Within DFT-r2SCAN, intermetallic TiTaRhPt (I-4m2) is found to have a Ti-3d N(EF) per eV per Ti atom of 1.00, a Ta-5d N(EF) per eV per Ta atom of 0.67, a Rh-4d N(EF) per eV per Rh atom of 0.33 and a Pt-5d N(EF) per eV per Pt atom of 0.22.

Zr3FeIr2Ga2Al (Cm) was studied in DFT-r2SCAN, where its Zr-4d N(EF) per eV per Zr atom equals 0.26, its Fe-3d N(EF) per eV per Fe atom equals 0.53, its Ir-5d N(EF) per eV per Ir atom equals 0.19, its Ga-4s N(EF) per eV per Ga atom equals 0.017, its Ga-4p N(EF) per eV per Ga atom equals 0.15 and its Al-3p N(EF) per eV per Al atom equals 0.16.